Relaxed structures from a DFT study of an O vacancy near the interface of amorphous ZrO2 on amorphous Al2O3

They can include metastable forms and reference structures, such as a clean host or a free molecule. Learned potentials proposed many of the starting structures, and made any amorphous part.

A reaction's end (Al52H2O157Zr40, charge +2), relaxed in r2SCAN:
251
Lattice="11 0 0 0 11 0 0 0 23.5601" pbc="T T T"
Al 3.321 7.101 0.017
O 0.738 4.477 0.109
Zr 0.06 6.521 0.118
Zr 1.159 9.434 0.342
Zr 4.635 2.257 0.418
O 2.367 0.127 0.547
O 9.651 3.086 0.49
O 3.747 5.375 0.518
O 7.144 7.251 0.496
Zr 8.148 1.845 0.795
Zr 4.532 9.957 0.957
O 10.133 8.227 1.084
Zr 8.106 8.866 1.097
O 1.708 7.533 1.227
O 4.429 7.737 1.343
O 7.503 4.939 1.465
O 8.6 10.972 1.489
O 0.885 1.874 1.638
Zr 5.392 5.734 1.811
O 6.338 9.761 1.78
O 4.397 1.086 2.003
O 5.05 3.674 1.994
Zr 0.079 3.736 2.136
O 10.303 5.792 2.084
O 0.853 9.755 2.386
O 3.432 9.867 2.644
Zr 2.129 0.549 2.727
O 7.061 1.722 2.668
O 1.689 4.252 3.049
Zr 10.805 7.914 3.044
Zr 3.095 7.898 3.128
Zr 8.381 5.274 3.221
O 8.557 8.979 3.18
O 6.771 6.658 3.297
Zr 7.475 10.843 3.308
O 4.055 6.13 3.36
O 9.521 3.497 3.52
Zr 5.149 2.416 3.618
O 1.459 6.93 3.765
O 3.271 1.593 4.112
O 7.036 4.051 4.275
O 9.421 6.865 4.321
O 0.945 0.765 4.449
O 8.897 0.555 4.613
Zr 2.605 5.097 4.595
O 6.28 9.676 4.619
O 4.39 3.95 4.686
Zr 7.496 7.9 4.794
O 0.057 8.873 4.89
O 3.546 8.489 5.04
Zr 8.327 2.561 5.112
O 6.351 1.63 5.245
Zr 10.566 10.694 5.497
O 1.791 3.466 5.636
O 7.332 6.214 5.936
Zr 2.286 1.48 5.968
Zr 5.764 4.794 6.001
O 8.798 8.925 6.037
Zr 4.778 9.605 6.026
O 1.33 5.974 6.132
Zr 10.547 7.226 6.221
O 4.093 0.471 6.279
O 10.072 2.302 6.338
O 9.934 5.223 6.322
O 3.955 5.913 6.409
H 6.422 8.412 6.617
O 7.55 3.535 6.762
O 1.296 10.872 6.781
Zr 0.522 4.12 7.089
O 4.764 3.317 7.222
Zr 5.731 1.515 7.423
O 1.024 8.166 7.468
O 9.912 10.601 7.539
O 7.804 0.909 7.581
Zr 2.617 6.798 7.649
Zr 7.87 9.827 7.625
Zr 8.33 5.268 7.71
O 5.837 10.382 7.846
O 1.451 2.364 7.911
O 9.39 7.184 7.933
O 6.266 5.385 8.046
O 3.973 8.569 7.952
H 4.791 8.108 8.233
Zr 9.582 1.71 8.273
O 9.887 3.833 8.516
O 1.436 5.374 8.531
Zr 0.674 9.927 8.536
O 3.95 1.049 8.829
Zr 4.99 4.236 9.075
O 6.139 2.472 9.246
O 3.982 6.085 9.437
O 10.992 0.77 9.549
O 8.336 9.33 9.477
Zr 4.314 10.175 9.625
O 8.428 5.589 9.747
Zr 2.184 1.831 9.769
O 3.133 3.666 9.848
O 2.197 10.441 9.768
Zr 9.441 7.422 10.027
O 5.727 8.543 10.102
O 10.99 8.778 10.093
O 8.91 2.159 10.153
O 2.188 7.444 10.283
Zr 2.021 5.377 10.523
O 5.844 0.022 10.656
O 0.749 3.725 10.658
Zr 9.543 4.056 10.688
O 5.526 4.085 11.124
O 10.636 6.085 11.132
Zr 4.435 7.293 11.085
Zr 5.613 1.964 11.169
Zr 7.247 9.654 11.238
O 3.702 1.526 11.416
O 3.651 9.156 11.443
Zr 10.153 0.865 11.511
Zr 1.522 8.963 11.631
O 8.417 7.927 11.664
O 1.276 1.453 11.75
O 8.178 0.346 11.973
O 8.202 4.449 12.204
O 3.215 5.957 12.198
O 6.144 6.611 12.203
O 10.151 2.736 12.316
Al 6.488 4.877 12.314
O 10.921 10.123 12.326
Al 0.866 3.181 12.381
Al 2.73 1.224 12.908
Al 10.759 6.294 12.929
O 6.448 2.128 12.988
O 1.11 7.483 13.048
O 0.69 4.802 13.205
Al 7.508 7.384 13.168
O 6.872 9.138 13.185
O 2.096 10.474 13.393
O 2.224 2.907 13.531
Al 8.085 1.358 13.572
O 9.083 6.336 13.698
O 4.229 0.654 13.835
Al 2.759 6.596 13.832
O 9.795 0.756 13.871
O 6.593 4.671 14.071
O 3.55 8.204 14.133
Al 0.306 10.693 14.089
Al 8.375 4.566 14.174
Al 3.561 10.024 14.438
Al 5.591 1.539 14.463
O 8.617 2.836 14.502
O 4.368 5.894 14.672
O 7.006 0.48 14.757
Al 1.527 4.078 14.848
O 6.764 7.341 14.923
Al 6.831 9.714 14.875
O 0.843 1.21 15.078
Al 10.206 2.135 15.112
Al 4.899 7.562 15.205
Al 5.381 4.647 15.333
O 1.939 5.825 15.253
O 10.807 9.643 15.406
O 10.822 3.841 15.479
O 5.161 9.503 15.464
O 5.197 2.859 15.574
O 8.221 9.182 15.826
O 8.414 5.221 15.979
O 3.02 10.77 15.956
Al 8.201 7.313 16.1
Al 2.175 1.322 16.233
O 2.382 3.182 16.169
O 9.98 7.077 16.379
O 9.623 1.214 16.513
Al 10.232 5.187 16.61
Al 9.317 10.412 16.554
Al 0.055 8.45 16.686
O 4.329 7.377 16.873
Al 2.242 6.238 16.998
O 5.851 4.906 17.078
Al 4.345 10.295 17.163
Al 5.486 2.422 17.331
O 1.626 7.911 17.328
O 5.261 0.754 17.354
Al 7.638 4.653 17.518
O 0.705 5.489 17.54
O 7.23 2.847 17.552
O 7.366 7.173 17.692
Al 8.487 1.644 17.76
O 10.336 9.675 17.823
O 8.017 10.958 17.831
O 2.466 1.533 17.938
Al 2.521 3.375 17.959
Al 5.624 7.641 18.015
O 9.562 4.357 18.103
O 3.184 5.178 18.078
O 5.556 9.367 18.217
O 2.988 10.059 18.391
O 4.383 3.158 18.592
Al 4.894 4.986 18.637
Al 2.142 8.645 18.859
Al 6.925 10.196 18.938
O 1.155 3.531 19.131
Al 0.138 5.031 19.213
O 9.113 2.043 19.331
O 7.609 5.111 19.267
Al 2.676 0.487 19.439
O 5.333 6.589 19.377
Al 10.688 10.358 19.418
Al 8.008 6.937 19.475
O 0.847 0.611 19.737
O 9.736 6.838 19.668
Al 8.803 3.822 19.773
O 7.648 8.798 19.761
O 0.694 8.975 19.835
O 3.062 7.897 20.138
O 1.122 6.224 20.153
O 6.702 0.405 20.291
Al 0.984 2.284 20.37
O 5.344 4.417 20.436
O 2.736 1.97 20.478
Al 3.966 3.187 20.549
Al 0.016 7.542 20.589
O 9.441 10.762 20.575
Al 8.26 1.268 20.73
O 10.254 4.218 20.723
O 3.764 10.614 20.752
Al 2.695 6.287 20.962
O 7.838 3.038 21.08
Al 5.707 6.063 21.165
O 2.981 4.506 21.311
O 7.291 6.907 21.255
Al 5.275 0.284 21.441
Al 3.971 8.861 21.352
Al 7.245 8.657 21.475
O 5.053 2.212 21.586
Al 6.354 3.456 21.825
O 5.659 9.341 21.765
O 4.321 6.938 21.92
O 0.434 2.376 22.078
O 0.074 8.067 22.301
Al 9.537 10.613 22.319
O 8.472 0.995 22.51
Al 10.353 3.829 22.517
O 6.312 5.055 22.608
O 1.956 6.328 22.624
O 8.412 9.288 22.648
O 9.432 5.495 22.9
O 3.114 8.907 23.011
Al 2.49 4.519 23.074
O 0.068 10.935 23.086
O 5.152 0.372 23.227
O 2.755 2.751 23.418
Al 7.744 5.737 23.385
Al 1.282 1.497 23.451
O 6.579 2.699 23.497

A reaction's end (Al52H2O157Zr40, charge +2), relaxed in r2SCAN:
251
Lattice="11 0 0 0 11 0 0 0 23.5601" pbc="T T T"
O 0.719 4.507 0.107
Zr 0.004 6.529 0.198
Zr 1.119 9.479 0.316
Zr 4.619 2.259 0.411
O 2.338 0.15 0.481
O 9.625 3.075 0.495
O 3.815 5.361 0.474
O 6.94 7.189 0.546
Zr 8.115 1.822 0.783
Zr 7.907 8.87 1.033
Zr 4.414 9.982 0.961
O 9.833 8.135 1.069
O 1.364 7.638 1.448
O 4.3 7.742 1.377
O 8.478 10.925 1.435
O 7.45 4.938 1.519
O 0.896 1.922 1.62
O 6.187 9.752 1.812
Zr 5.375 5.744 1.864
O 4.314 1.055 1.986
O 5.009 3.664 2.011
O 10.203 5.687 2.063
Zr 0.04 3.762 2.164
O 0.607 9.956 2.308
O 6.986 1.69 2.615
O 3.204 9.826 2.592
Zr 2.117 0.632 2.712
Zr 10.569 8.224 2.988
O 1.622 4.32 3.134
Zr 2.867 7.875 3.123
O 8.399 8.969 3.159
Zr 8.38 5.278 3.271
O 3.875 6.141 3.324
Zr 7.35 10.81 3.334
O 6.624 6.559 3.397
O 9.509 3.478 3.539
Zr 5.185 2.403 3.612
O 1.097 7.165 3.99
O 3.302 1.651 4.103
O 7.045 3.989 4.265
O 9.356 6.917 4.279
O 8.867 0.515 4.51
O 1.03 0.831 4.459
Zr 2.749 4.96 4.638
O 6.176 9.675 4.624
O 4.497 3.956 4.707
Zr 7.368 7.882 4.809
O 10.707 9.076 4.937
O 3.349 8.473 4.992
Zr 8.332 2.506 5.075
O 6.402 1.576 5.217
Zr 10.57 10.961 5.526
O 1.902 3.414 5.724
Zr 0.008 7.126 5.841
O 7.506 6.114 5.925
Zr 2.397 1.451 6.008
Zr 5.885 4.81 6.033
Zr 4.636 9.475 6.046
O 1.645 5.918 6.135
O 4.172 0.468 6.225
H 5.874 7.92 6.184
O 10.094 2.073 6.252
O 10.196 5.254 6.312
O 8.331 8.848 6.309
O 4.145 5.901 6.483
O 7.709 3.521 6.725
O 1.377 10.873 6.784
O 4.849 3.275 7.197
Zr 0.724 4.176 7.203
H 8.937 7.872 7.241
Zr 5.74 1.46 7.4
O 1.073 8.095 7.353
O 9.97 10.566 7.542
Zr 8.484 5.225 7.635
O 7.851 0.994 7.658
Zr 2.864 6.892 7.708
Zr 7.881 9.989 7.824
O 5.871 10.293 7.777
O 9.433 7.246 7.862
O 3.758 8.756 7.903
O 1.4 2.323 7.958
O 6.426 5.283 8.068
Zr 9.738 1.713 8.281
O 10.014 3.812 8.459
Zr 0.764 9.83 8.46
O 1.522 5.477 8.556
O 3.938 0.969 8.768
Zr 5.07 4.197 9.068
O 6.14 2.406 9.234
O 4.089 6.053 9.448
Zr 4.322 10.04 9.509
O 0.039 0.697 9.567
O 8.465 9.373 9.611
O 8.585 5.591 9.672
Zr 2.242 1.749 9.774
O 3.175 3.628 9.776
O 2.214 10.396 9.802
O 8.992 2.178 10.13
Zr 9.491 7.431 10.071
O 5.818 8.5 10.138
O 0.089 8.704 10.053
O 2.313 7.432 10.281
Zr 2.124 5.345 10.515
O 5.901 10.979 10.527
O 0.801 3.745 10.674
Zr 9.608 4.063 10.699
O 5.589 4.025 11.109
Zr 4.508 7.278 11.093
Zr 5.685 1.882 11.153
O 10.662 6.088 11.172
Zr 7.253 9.637 11.271
O 3.757 1.532 11.402
O 3.724 9.146 11.437
Zr 10.182 0.843 11.506
Zr 1.596 8.961 11.6
O 1.324 1.441 11.745
O 8.456 7.897 11.694
O 8.179 0.376 11.968
O 8.246 4.443 12.197
O 3.262 5.926 12.198
O 6.189 6.559 12.223
O 10.204 2.718 12.319
Al 6.518 4.819 12.325
O 10.964 10.105 12.307
Al 0.917 3.169 12.385
Al 2.78 1.213 12.893
O 6.485 2.133 12.992
Al 10.805 6.287 12.954
O 1.166 7.469 13.042
O 0.724 4.784 13.232
Al 7.54 7.348 13.182
O 6.902 9.112 13.211
O 2.136 10.464 13.4
O 2.273 2.893 13.536
Al 8.116 1.35 13.574
O 9.118 6.315 13.725
O 4.29 0.621 13.793
Al 2.777 6.585 13.819
O 9.818 0.731 13.868
O 6.618 4.617 14.087
O 3.593 8.187 14.119
Al 0.337 10.675 14.078
Al 8.407 4.555 14.191
Al 5.624 1.53 14.438
Al 3.608 10.013 14.434
O 8.657 2.823 14.499
O 4.389 5.849 14.658
O 7.029 0.471 14.766
Al 1.546 4.089 14.849
O 6.779 7.308 14.928
Al 6.848 9.704 14.889
O 0.869 1.204 15.062
Al 10.241 2.126 15.105
Al 4.916 7.52 15.19
Al 5.388 4.595 15.337
O 1.959 5.837 15.261
O 10.828 9.637 15.406
O 10.846 3.837 15.5
O 5.18 9.488 15.478
O 5.212 2.787 15.614
O 8.235 9.169 15.837
O 3.094 10.828 15.945
O 8.43 5.207 15.99
Al 8.213 7.298 16.097
Al 2.188 1.346 16.22
O 2.4 3.195 16.168
O 9.985 7.073 16.387
O 9.665 1.218 16.514
Al 10.25 5.187 16.626
Al 9.327 10.418 16.554
Al 0.055 8.447 16.69
O 4.292 7.324 16.844
Al 2.277 6.261 17
O 5.843 4.888 17.075
Al 4.328 10.299 17.194
O 1.624 7.924 17.341
Al 5.508 2.377 17.382
Al 7.63 4.674 17.529
O 5.329 0.694 17.564
O 7.247 2.852 17.574
O 0.718 5.518 17.56
O 7.348 7.141 17.67
Al 8.529 1.665 17.754
O 10.34 9.676 17.825
O 8.021 10.988 17.799
O 2.452 1.544 17.931
Al 2.506 3.387 17.963
Al 5.598 7.599 17.983
O 9.568 4.381 18.125
O 3.17 5.17 18.097
O 5.494 9.312 18.2
O 2.943 10.076 18.39
O 4.371 3.143 18.588
Al 4.876 4.96 18.631
Al 6.821 10.28 18.84
Al 2.101 8.664 18.875
O 1.133 3.547 19.132
Al 0.127 5.054 19.229
O 9.146 2.043 19.335
O 7.6 5.128 19.28
O 5.302 6.568 19.346
Al 2.638 0.512 19.436
Al 8 6.983 19.446
Al 10.658 10.364 19.426
O 0.813 0.627 19.73
O 9.72 6.89 19.678
O 7.608 8.87 19.654
Al 8.791 3.829 19.777
O 0.669 8.991 19.875
O 3.027 7.907 20.145
O 1.075 6.233 20.234
O 6.668 0.421 20.274
Al 0.934 2.301 20.366
O 5.306 4.41 20.427
O 2.692 1.995 20.479
Al 3.922 3.207 20.569
Al 10.98 7.569 20.644
O 9.414 10.753 20.587
Al 8.241 1.259 20.705
O 10.227 4.236 20.74
O 3.718 10.646 20.748
O 7.8 3.014 21.036
Al 2.664 6.308 20.991
Al 5.743 6.061 21.106
O 7.261 6.989 21.181
O 2.942 4.538 21.334
Al 3.938 8.904 21.32
Al 5.246 0.303 21.434
Al 7.2 8.732 21.353
O 5.012 2.223 21.601
O 5.617 9.375 21.714
Al 6.339 3.452 21.805
O 4.356 6.942 21.87
O 0.406 2.396 22.079
Al 9.473 10.603 22.333
O 0.058 8.102 22.367
O 8.424 0.999 22.492
Al 10.324 3.851 22.534
O 6.375 5.061 22.529
O 8.315 9.288 22.61
O 1.989 6.401 22.723
O 9.387 5.515 22.925
O 3.1 8.89 23.007
Al 2.477 4.548 23.097
O 0.009 10.948 23.086
O 5.126 0.367 23.228
Al 1.265 1.536 23.435
O 2.744 2.779 23.42
O 6.555 2.721 23.492
Al 7.708 5.716 23.457
Al 3.497 7.079 23.471

A reaction's end (Al52H2O157Zr40, charge +2), relaxed in r2SCAN:
251
Lattice="11 0 0 0 11 0 0 0 23.5601" pbc="T T T"
O 0.713 4.478 0.097
Zr 0.017 6.521 0.121
Zr 1.133 9.437 0.337
Zr 4.625 2.283 0.404
O 2.365 0.122 0.529
O 9.64 3.071 0.483
O 3.695 5.386 0.492
O 7.085 7.288 0.497
Zr 8.134 1.829 0.806
Zr 4.496 9.95 0.913
O 10.084 8.238 1.11
Zr 8.059 8.914 1.117
O 1.696 7.527 1.185
O 4.389 7.763 1.287
O 7.483 4.965 1.383
O 8.526 10.965 1.536
O 0.905 1.88 1.627
Zr 5.362 5.774 1.753
O 6.266 9.764 1.85
O 4.342 1.139 1.996
O 5.041 3.715 1.96
O 10.264 5.76 2.047
Zr 0.084 3.735 2.121
O 0.89 9.733 2.403
O 3.454 9.896 2.631
Zr 2.179 0.59 2.714
O 7.002 1.71 2.654
O 1.659 4.293 3.068
Zr 8.366 5.225 3.122
Zr 2.995 7.938 3.065
Zr 10.727 7.971 3.08
O 8.463 8.987 3.198
O 3.973 6.189 3.301
O 6.712 6.574 3.274
Zr 7.31 10.839 3.396
O 9.49 3.455 3.463
Zr 5.139 2.485 3.599
O 1.349 6.98 3.756
O 3.278 1.672 4.106
O 7.022 4.037 4.26
O 9.362 6.832 4.279
O 0.983 0.835 4.427
O 8.852 0.503 4.558
Zr 2.59 5.171 4.593
O 4.385 4.026 4.668
Zr 7.479 7.833 4.699
O 10.87 8.957 4.92
O 6.221 9.502 4.858
O 3.366 8.503 4.992
Zr 8.308 2.532 5.063
O 6.362 1.541 5.164
Zr 10.584 10.86 5.483
O 1.793 3.537 5.639
Zr 2.293 1.567 5.972
Zr 5.757 4.798 6.016
O 7.239 6.28 5.999
O 1.369 6.041 6.145
Zr 4.504 9.6 6.113
O 4.065 0.509 6.23
Zr 10.528 7.246 6.236
O 8.597 8.748 6.166
O 10.064 2.14 6.26
O 9.961 5.225 6.304
O 4.008 5.977 6.436
O 7.597 3.515 6.712
O 1.327 10.935 6.777
Zr 0.587 4.209 7.132
O 4.765 3.262 7.184
Zr 5.721 1.455 7.42
O 0.958 8.174 7.45
O 9.931 10.575 7.504
O 7.798 0.912 7.614
Zr 8.356 5.235 7.715
Zr 2.695 6.919 7.681
H 6.804 7.71 7.694
Zr 7.911 9.84 7.676
O 5.862 10.264 7.712
O 1.467 2.409 7.9
O 3.698 8.786 7.896
O 9.441 7.113 7.974
O 6.3 5.271 8.069
Zr 9.602 1.707 8.248
H 6.517 7.957 8.352
O 9.912 3.812 8.47
O 1.465 5.438 8.534
Zr 0.725 9.919 8.503
O 3.94 0.965 8.777
Zr 4.976 4.18 9.078
O 6.114 2.417 9.217
O 4.015 6.056 9.442
O 0.002 0.771 9.518
O 8.399 9.358 9.529
Zr 4.283 10.049 9.544
O 8.447 5.557 9.748
Zr 2.209 1.785 9.751
O 3.114 3.644 9.835
O 2.183 10.442 9.83
Zr 9.471 7.415 10.042
O 8.913 2.16 10.13
O 5.762 8.507 10.134
O 0.016 8.779 10.076
O 2.216 7.443 10.241
Zr 2.027 5.375 10.509
O 5.869 10.981 10.525
O 0.732 3.743 10.654
Zr 9.549 4.04 10.687
O 5.557 4.024 11.102
O 10.652 6.09 11.141
Zr 4.463 7.251 11.079
Zr 5.667 1.883 11.154
Zr 7.242 9.64 11.238
O 3.739 1.531 11.393
O 3.669 9.12 11.428
Zr 10.153 0.847 11.49
Zr 1.541 8.963 11.606
O 1.296 1.453 11.718
O 8.411 7.902 11.665
O 8.156 0.366 11.962
O 8.221 4.426 12.214
O 3.21 5.95 12.192
O 6.152 6.562 12.204
O 10.161 2.704 12.306
Al 6.498 4.825 12.308
O 10.93 10.122 12.314
Al 0.873 3.169 12.366
Al 2.752 1.219 12.876
Al 10.767 6.286 12.936
O 6.457 2.131 12.991
O 1.121 7.475 13.039
O 0.682 4.782 13.21
Al 7.505 7.359 13.165
O 6.871 9.121 13.188
O 2.104 10.477 13.381
O 2.226 2.889 13.523
Al 8.09 1.352 13.571
O 9.088 6.323 13.704
O 4.251 0.638 13.804
Al 2.754 6.598 13.823
O 9.79 0.737 13.87
O 6.597 4.649 14.072
O 3.552 8.201 14.135
Al 0.308 10.687 14.08
Al 8.381 4.555 14.176
Al 3.568 10.021 14.426
Al 5.596 1.536 14.451
O 8.624 2.825 14.504
O 4.367 5.884 14.667
O 7.007 0.473 14.758
Al 1.521 4.072 14.836
O 6.761 7.323 14.923
Al 6.831 9.707 14.871
O 0.834 1.201 15.082
Al 10.204 2.12 15.115
O 1.937 5.821 15.245
Al 4.897 7.55 15.202
Al 5.379 4.635 15.327
O 10.806 9.633 15.396
O 10.821 3.829 15.485
O 5.163 9.496 15.469
O 5.193 2.842 15.577
O 8.216 9.173 15.827
O 3.039 10.789 15.94
O 8.412 5.209 15.984
Al 8.196 7.304 16.1
Al 2.175 1.326 16.22
O 2.384 3.184 16.159
O 9.974 7.067 16.377
O 9.61 1.202 16.516
Al 10.229 5.179 16.606
Al 9.312 10.402 16.552
Al 0.049 8.44 16.672
O 4.322 7.36 16.87
Al 2.244 6.235 16.987
O 5.846 4.896 17.076
Al 4.343 10.297 17.16
Al 5.483 2.415 17.334
O 1.619 7.905 17.314
O 5.268 0.745 17.397
Al 7.633 4.649 17.52
O 0.706 5.48 17.53
O 7.227 2.841 17.558
O 7.357 7.17 17.692
Al 8.476 1.627 17.767
O 10.336 9.663 17.816
O 8.016 10.937 17.849
O 2.459 1.534 17.927
Al 2.516 3.375 17.949
Al 5.616 7.637 18.01
O 9.563 4.362 18.112
O 3.179 5.179 18.082
O 5.537 9.359 18.217
O 2.97 10.059 18.373
O 4.372 3.155 18.586
Al 4.89 4.982 18.632
Al 2.124 8.644 18.843
Al 6.901 10.189 18.946
O 1.153 3.522 19.125
Al 0.136 5.014 19.2
O 9.101 2.037 19.337
O 7.601 5.108 19.271
Al 2.666 0.486 19.424
O 5.345 6.587 19.38
Al 10.679 10.353 19.411
Al 7.975 6.933 19.486
O 0.835 0.609 19.725
O 9.694 6.874 19.694
Al 8.797 3.819 19.774
O 7.576 8.771 19.791
O 0.689 8.976 19.84
O 1.091 6.235 20.126
O 3.055 7.889 20.105
O 6.691 0.395 20.306
Al 0.974 2.278 20.364
O 5.334 4.41 20.423
O 2.726 1.961 20.473
Al 3.954 3.183 20.536
Al 10.993 7.55 20.595
O 9.427 10.746 20.569
Al 8.249 1.263 20.737
O 10.25 4.217 20.718
O 3.763 10.611 20.734
Al 2.664 6.285 20.933
O 7.833 3.04 21.087
Al 5.664 6.054 21.165
O 2.962 4.508 21.283
O 7.274 6.88 21.324
Al 3.944 8.858 21.333
Al 5.26 0.288 21.445
Al 7.206 8.645 21.51
O 5.04 2.214 21.582
Al 6.344 3.453 21.826
O 5.622 9.333 21.808
O 4.282 6.939 21.903
O 0.421 2.372 22.069
O 0.035 8.087 22.313
Al 9.526 10.598 22.31
O 8.466 0.983 22.515
Al 10.327 3.825 22.512
O 6.241 5.049 22.616
O 1.905 6.324 22.585
O 8.384 9.292 22.66
O 9.403 5.507 22.875
Al 2.458 4.523 23.044
O 3.057 8.912 22.97
O 0.044 10.941 23.098
O 5.157 0.386 23.233
Al 7.696 5.81 23.291
Al 1.277 1.498 23.437
O 2.743 2.757 23.391
O 6.577 2.691 23.491
Al 3.262 7.105 23.547
